Computed values

Task: estimate the harmonic transition-state theory on r2SCAN+rVV10//rev-vdW-DF2 result for the reaction Mo(C6H6)(CO)3* → Mo(CO)3* + C6H6* on Mo(110) precovered with 11.4 O per nm² (1.75 nm² cell) (remark: the same calculation in rev-vdW-DF2 missed its lab check on clean surfaces' barriers; the layer has a lower arrangement that the search missed; the surface itself rearranges; the layer rearranges into a higher form than its reference, and a lower one may exist; only an estimate, as no saddle converged).
Answer: log10(s_r) at 300 °C, with s_r the reactive sticking coefficient without blocking by the layer -9.9